Simulation summary

Compound	Symmetry	Theory	HSE06-calculated refractive-index anisotropy Δn	Index of refraction calculated with HSE06
Na4WO5	P-1	HSE06, on the structure from r²SCAN, of the electrons alone, at long wavelengths	0.080	1.749